Calculated properties

formula; space group; case; theory; remark; principal ⁹¹Zr hyperfine value (smallest in size) [MHz]; principal ⁹¹Zr hyperfine value (middle in size) [MHz]; principal ⁹¹Zr hyperfine value (largest in size) [MHz]
monoclinic ZrO2; P21/c; interstitial Zr, charge +3, spin 1/2, about C1 symmetry, nucleus: Zr with 7 O at 2.03 to 2.38 Å and 1 Zr at 2.57 Å, part of the defect and with the most spin; HSE; "hardly checked against measurements for such a metal; much of the isotropic part may be the PAW potential's error; the isotropic part is numerically unsure by about 3 MHz; the orbital term is left out, and may be large; the isotropic part lacks core polarization"; 0.15; 51.0; 61.9